transition-state theory on optB88-vdW//r2SCAN+rVV10 gives HfCl4 adsorbed on a full inhibitor layer of acetone (bound by acetone → C3H5O* + ½ H2; 4.7 per nm²), less one molecule per cell, on bare W(110) (1.48 nm² cell, gas at 10 Pa) (remark: not checked against measurements; with estimated vibrations) a log10 of the equilibrium fractional coverage by the intact molecule, ignoring reactions (250 °C) of -6.0.
r2SCAN+rVV10 gives the reaction O-[C3H9Si]* + Ta(NtBu)(NMe2)3 → O-Ta(NtBu)(NMe2)2* + [C3H9Si]NMe2 (Ta(NtBu)(NMe2)3 = (tert-butylimido)tris(dimethylamido)tantalum) at a full inhibitor layer of (dimethylamino)trimethylsilane (bound by SiMe3(NMe2) + H* → SiC3H9* + C2H7N; 2.8 per nm²) on amorphous SiO₂ film surface with an areal OH density of 4.1/nm² (1.45 nm² supercell) (remark: not checked against measurements; from a constrained structure, not a true saddle; one patch of a glass that a learned potential made; the slab has a lower form) a transition-state energy (relative to the separated reactants) of 1.94 eV and an activation barrier (from the adsorbed state) of 2.61 eV.
optB88-vdW//r2SCAN+rVV10 predicts that the reaction O-H* + GaCl3 → O-GaCl2* + HCl at a full inhibitor layer of aniline (bound by aniline + OH* → C6H6N* + H2O; 4.5 per nm²) on amorphous Al2O3 with 7.2 OH per nm² (1.11 nm² cell) (remark: not checked against measurements; one patch of a glass that a learned potential made; the slab has a lower form; the top may be a constrained point on the way into the layer) has a transition-state energy (relative to the separated reactants) of 0.93 eV and a shift of the transition-state energy by the inhibitor (inhibited less uninhibited surface, each at its best site) of 1.73 eV.
r2SCAN+rVV10 predicts that the reaction C2H5O* + H2O → EtOH + OH* at a full inhibitor layer of ethanol (bound by EtOH + OH* → C2H5O* + H2O; 4.5 per nm²) on hydroxylated m-ZrO₂(1̄11), bridging OH coverage 4.5 nm⁻² (1.33 nm² supercell) has a Bader charge of the reacting H atom at the transition state of 0.63 e.
transition-state theory on optB88-vdW//r2SCAN+rVV10 gives TiBr4 adsorbed on a full inhibitor layer of butanethiol (bound by BuSH → C4H9S* + ½ H2; 6.1 per nm²), less one molecule per cell, on bare Cu(111) surface (in-plane cell area 1.48 nm², pressure of the gas 10 Pa) (remark: not checked against measurements; with estimated vibrations) a log10 of the equilibrium fractional coverage by the intact molecule, ignoring reactions (400 °C) of -6.6.
transition-state theory on optB88-vdW//r2SCAN+rVV10 predicts that the reaction Ru(tmm)(CO)3 → Ru(tmm)(CO)2* + CO (Ru(tmm)(CO)3 = tricarbonyl(trimethylenemethane)ruthenium) at a full inhibitor layer of (dimethylamino)trimethylsilane (bound by SiMe3(NMe2) + H* → SiC3H9* + C2H7N; 2.8 per nm²) on wurtzite CoO(0001) with 5.7 bridging OH per nm² (a model of cobalt's native oxide) (1.40 nm² cell, gas at 10 Pa) (remark: not checked against measurements; from a constrained structure, not a true saddle; the final products' energy is unknown; this method nearly closes the oxide's gap; with estimated vibrations) has a log10 of the net rate per site in s⁻¹, ignoring competing reactions (150 °C) of -37.7, a log10 of the net rate per site in s⁻¹, ignoring competing reactions (250 °C) of -30.7 and a log10 of the net rate per site in s⁻¹, ignoring competing reactions (350 °C) of -25.8.
transition-state theory on r2SCAN+rVV10 predicts that MoCl5 adsorbed on a full inhibitor layer of bis(dimethylamino)dimethylsilane (bound by SiMe2(NMe2)2 + H* → SiC4H12N* + C2H7N; 2.0 per nm²) on amorphous MoO₃ with 4.1 OH/nm² (model of the native oxide on Mo) (in-plane cell area 1.46 nm², pressure of the gas 10 Pa) (remark: not checked against measurements; a structure isn't fully relaxed; one patch of a glass that a learned potential made; with estimated vibrations) has a log10 of the equilibrium fractional coverage by the intact molecule, ignoring reactions (400 °C) of -8.4.
HSE06-D3(BJ)//r2SCAN+rVV10 gives the reaction Hf(NMe2)4 → HfC8H24N4(H)* (in which the surface's O-H bond parts, with what it took from the surface in brackets; Hf(NMe2)4 = tetrakis(dimethylamido)hafnium) at a full inhibitor layer of FC6H4NH2 (bound by FC6H4NH2 + OH* → C6H5NF* + H2O; 3.3 per nm²), less one molecule per cell, on amorphous HfO2 with 6.7 OH per nm² (1.19 nm² cell) (remark: not checked against measurements; one patch of a glass that a learned potential made) a reaction energy (from the separated reactants to the adsorbed products) of -1.42 eV.
HSE06-D3(BJ)//r2SCAN+rVV10 gives the reaction Ru(acac)2(CO)2 → RuC12H14O6* (in which its C bonds to the surface's O; Ru(acac)2(CO)2 = bis(acetylacetonato)dicarbonylruthenium) on amorphous TiO₂ film surface with an areal OH density of 4.1/nm² (1.46 nm² supercell) (remark: r2SCAN+rVV10 missed its lab check on barriers; a lower, reacted state exists; one patch of a glass that a learned potential made) an activation barrier (from the adsorbed state) of 1.20 eV.
transition-state theory on HSE06-D3(BJ)//r2SCAN+rVV10 gives (cyclopentadienyl)tris(dimethylamido)hafnium adsorbed on β-Si₃N₄(0001) terminated with 6.0 Cl/nm² and 6.0 NH/nm² (in-plane cell area 1.50 nm², pressure of the gas 10 Pa) (remark: not checked against measurements) a log10 of the equilibrium fractional coverage by the intact molecule, ignoring reactions (250 °C) of -9.0.
optB88-vdW//r2SCAN+rVV10 gives the reaction Ru(tmm)(CO)3 → Ru(tmm)(CO)2* + CO* (Ru(tmm)(CO)3 = tricarbonyl(trimethylenemethane)ruthenium) at a full inhibitor layer of p-toluidine (bound by toluidine → C7H8N* + ½ H2; 1.9 per nm²) on bare Ru(0001) (1.57 nm² cell) (remark: not checked against measurements; the inhibitors move aside, over an unknown barrier) a reaction energy (from the separated reactants to the adsorbed products) of -1.27 eV.
HSE06-D3(BJ)//r2SCAN+rVV10 predicts that the reaction Ge-H* + B2H6 → Ge-B2H5* + H2 on Si0.5Ge0.5(100)-(2×1), with one H on each dimer atom (1.22 nm² cell) (remark: not checked against measurements; one random arrangement of the alloy; other bonds change too) has a reaction energy (from the separated reactants to the adsorbed products) of -0.10 eV, a reaction energy (from the separated reactants to the separated products) of -0.04 eV and a desorption energy of the gaseous product of 0.07 eV.
transition-state theory on optB88-vdW//r2SCAN+rVV10 gives the reaction Mo(CO)6 → Mo(CO)5* + CO* at a full inhibitor layer of butanethiol (bound by BuSH → C4H9S* + ½ H2; 5.6 per nm²), less one molecule per cell, on TiN (100), bare (in-plane cell area 1.78 nm², pressure of the gas 10 Pa) (remark: not checked against measurements; a structure isn't fully relaxed; from a constrained structure, not a true saddle; the reference layer relaxed to a lower form; with estimated vibrations) a log10 of the rate constant of the reaction from the adsorbed state in s⁻¹ (250 °C) of -15.0.
transition-state theory on optB88-vdW//r2SCAN+rVV10 predicts that the reaction Si-H* + Hf(OtBu)4 → Si-OtBu* + HfH(OtBu)3 (Hf(OtBu)4 = tetrakis(tert-butoxo)hafnium) on fully H-covered 4H-SiC(0001) with one adatom on each top Si site (in-plane cell area 1.56 nm², pressure of the gas 10 Pa) (remark: r2SCAN+rVV10 missed its lab check on sticking probabilities; a lower path may exist; on the hexagonally stacked one of this polytype's two terraces; with estimated vibrations) has a log10 of the net rate per site in s⁻¹, ignoring competing reactions (150 °C) of -29.9, a log10 of the net rate per site in s⁻¹, ignoring competing reactions (250 °C) of -25.4, a log10 of the net rate per site in s⁻¹, ignoring competing reactions (350 °C) of -22.3 and a log10 of the net rate per site in s⁻¹, ignoring competing reactions (450 °C) of -20.1.
transition-state theory on optB88-vdW//r2SCAN+rVV10 gives ethanol adsorbed on uncovered cubic TaN(100) in a distorted form (1.54 nm² supercell) (remark: not checked against measurements; a structure isn't fully relaxed; its electronic state is in doubt; the ideal slab's distortion is peculiar to this cell) a Arrhenius activation energy of molecular desorption (250 °C) of 1.08 eV, a log10 of the rate constant of molecular desorption in s⁻¹ (150 °C) of 4.0, a log10 of the rate constant of molecular desorption in s⁻¹ (250 °C) of 6.5, a log10 of the rate constant of molecular desorption in s⁻¹ (350 °C) of 8.2 and a log10 of the rate constant of molecular desorption in s⁻¹ (450 °C) of 9.4.
rev-vdW-DF2//r2SCAN+rVV10 predicts that the reaction [C4H9O3P]H* + MoO2Cl2 → [C4H9O3P]MoO2Cl* + HCl at a full inhibitor layer of butylphosphonic acid (bound by BuPO3H2 → PC4H10O3* + ½ H2; 4.8 per nm²) on bare Pt(111) surface (1.67 nm² supercell) (remark: not checked against measurements; a chelated product may be lower) has a reaction energy (from the separated reactants to the adsorbed products) of 0.28 eV and a reaction energy (from the separated reactants to the separated products) of 0.55 eV.
ωB97M-V//r2SCAN+rVV10 predicts that the reaction Si-H* + SnCl4 → Si-SnCl3* + HCl on Si(100)-(2×1), with one H on each dimer atom (1.18 nm² cell) (remark: not checked against measurements) has a reaction energy (from the separated reactants to the adsorbed products) of -0.65 eV and a desorption energy of the gaseous product of 0.27 eV.
RPBE//r2SCAN+rVV10 gives the reaction Mo(NtBu)2(NMe2)2 → Mo(NtBu)2(NMe2)* + NMe2* (Mo(NtBu)2(NMe2)2 = bis(tert-butylimido)bis(dimethylamido)molybdenum) on bare Co(0001) (1.47 nm² cell) (remark: not checked against measurements) a reaction energy (from the separated reactants to the adsorbed products) of 0.32 eV.
transition-state theory on rev-vdW-DF2//r2SCAN+rVV10 predicts that the reaction HfCl4 → HfCl3* + Cl* at a full inhibitor layer of (dimethylamino)trimethylsilane (bound by SiMe3(NMe2) → SiC5H14N* + H*; 2.7 per nm²) on clean CoSi₂(111) surface with Si-Co-Si trilayer termination (in-plane cell area 1.10 nm², pressure of the gas 10 Pa) (remark: not checked against measurements; a surface atom is drawn up, over an unknown barrier; from a constrained structure, not a true saddle; the product can fall back, so it assumes a further step that takes 1 s; the top may be a constrained point on the way into the layer; with estimated vibrations) has a log10 of the net rate per site in s⁻¹, ignoring competing reactions (150 °C) of -19.2, a log10 of the net rate per site in s⁻¹, ignoring competing reactions (250 °C) of -17.7 and a log10 of the net rate per site in s⁻¹, ignoring competing reactions (350 °C) of -17.0.
transition-state theory on rev-vdW-DF2//r2SCAN+rVV10 gives HfCl4 adsorbed on a full inhibitor layer of (dimethylamino)trimethylsilane (bound by SiMe3(NMe2) + H* → SiC3H9* + C2H7N; 2.8 per nm²), less one molecule per cell, on hydroxyl-covered wurtzite ZnO(0001) (bridging OH coverage 5.6 nm⁻²) (1.44 nm² supercell) (remark: not checked against measurements; the polar slab has an unscreened field; with estimated vibrations) a Arrhenius activation energy of molecular desorption (250 °C) of 3.12 eV, a log10 of the rate constant of molecular desorption in s⁻¹ (150 °C) of -19.2, a log10 of the rate constant of molecular desorption in s⁻¹ (250 °C) of -12.1 and a log10 of the rate constant of molecular desorption in s⁻¹ (350 °C) of -7.3.
optB88-vdW//r2SCAN+rVV10 gives the reaction ZnEt2 → C4H9Zn* + H* (by C-H scission; ZnEt2 = diethylzinc) at a full inhibitor layer of butanethiol (bound by BuSH → C4H9S* + ½ H2; 5.9 per nm²), less one molecule per cell, on bare Mo(110) (1.54 nm² cell) (remark: not checked against measurements; other bonds change too) a reaction energy (from the separated reactants to the adsorbed products) of -1.34 eV.
rev-vdW-DF2//r2SCAN+rVV10 predicts that the reaction MoO2Br* + H2 → MoHO2* + HBr on N-MoO₂Br* on AlN(0001) (surface Al terminated by 75% NH₂ and 25% NH₃), formed by reaction of MoO₂Br₂ with N-H* and elimination of HBr (1.00 nm² supercell) (remark: not checked against measurements; the polar slab has an unscreened field; the precursor's own reaction is doubtful) has a reaction energy (from the separated reactants to the separated products) of 1.44 eV.